DFT results

Ba2CdSeO6 (space group Fm-3m, No. 225); MACE-MPA-0 (machine-learned potential); lowest zone-center optical phonon frequency (negative if imaginary): 89.19 cm⁻¹
Ta6W (space group C2/m, No. 12); EAM (force field); lowest zone-center optical phonon frequency (negative if imaginary): 83.71 cm⁻¹